Within WC, orthorhombic Nb₂MoO₈ (No. 35) is found to have a calculated electronic band gap of 1.14 eV.
Within DFT (PBEsol), rhombohedral In₃GaAsSb₃ (No. 160) (biaxially strained by +1.6% in the (101̄0) plane) is found to have a calculated electronic band gap of 0.00 eV.
A two-dimensional (2D) nanosheet of Ge₂SeTe (+3% uniaxial strain along the shortest lattice vector) was studied in GW (G0W0 from r2SCAN), where its calculated electronic band gap equals 0.99 eV.
NiAgAl5 (R3m) was studied in DFT (r2SCAN), where its calculated electronic band gap equals 0.00 eV.
Within hybrid DFT (HSE06), rhombohedral InGa₆N₃As₄ (No. 160) is found to have a calculated electronic band gap of 0.00 eV.
Within SCAN+rVV10, triclinic Hg₂SnGeSb₃P (No. 1) (under 4 GPa pressure) is found to have a calculated electronic band gap of 0.00 eV.
La3Zn4Sn2 (C2/m) was studied in WC, where its calculated electronic band gap equals 0.00 eV.
Within N12, orthorhombic SiCl₂F₃I (No. 64) (under 1 GPa pressure) is found to have a calculated electronic band gap of 2.18 eV.
orthorhombic Mg₂FePN₄ (No. 42) was studied in hybrid DFT (HSE06) (remark: doubtful), where its calculated electronic band gap equals 2.33 eV.
cubic krypton (No. 225) (under 2 GPa pressure) was studied in HISS, where its calculated electronic band gap equals 9.49 eV. In the lab, Kr (solid) at ambient pressure shows a band gap of 11.6 eV (ionization to conduction band bottom).
trigonal Ga₂B₂N₃As (No. 156) (under 4 GPa pressure) was studied in DFT (LDA), where its calculated electronic band gap equals 0.00 eV.
Within DFT (PBEsol), orthorhombic PdSn₃ (No. 64) (biaxially strained by +2% in the (100) plane) is found to have a calculated electronic band gap of 0.00 eV.
Within vdW-DF2, Co4N (Pm-3m) (at 12 GPa) is found to have a calculated electronic band gap of 0.00 eV.
monoclinic C₂₆H₁₀F₄S₄ (No. 14) (under 2 GPa pressure) was studied in DFT (LDA), where its calculated electronic band gap equals 1.85 eV.
trigonal Eu₂H₃Cl (No. 164) was studied in hybrid DFT (HSE06), where its calculated electronic band gap equals 1.26 eV.
Within HSE03, tetragonal Pt₆NiBi (No. 123) is found to have a calculated electronic band gap of 0.00 eV.